DFT results

- alpha-aluminum oxide [No. 167], N_O–V_O complex, charge 0, spin 1/2, about C1 symmetry, nucleus: Al with 5 O at 1.84 to 1.94 Å, 3.39 Å from the atom with the most spin: DD-PBE0 on HSE06 geometries ²⁷Al nuclear quadrupole coupling constant (NQCC) 7.22 MHz, local spin population from Voronoi analysis 0.230 electrons
- wurtzite AlN [P63mc], vacancy of Al next to a vacancy of N, charge +3, spin 3/2, about Cs symmetry, nucleus: Al with 4 N at 1.87 to 1.89 Å, 1.89 Å from the atom with the most spin, mean of 2 alike, the higher in isotropic coupling's size of 2 such: HSE06 hybrid DFT (remark: a state with opposed spins is lower; the ground state is unsure) ²⁷Al nuclear quadrupole coupling constant (NQCC) 4.16 MHz, asymmetry parameter of the electric-field-gradient (EFG) tensor 0.32, local spin population from Voronoi analysis -0.001 electrons, s-projected spin magnetization within the atom's PAW sphere -0.003 electrons, p-projected spin magnetization within the atom's PAW sphere -0.006 electrons, N_d↑ − N_d↓ in the atom's PAW sphere 0.004 electrons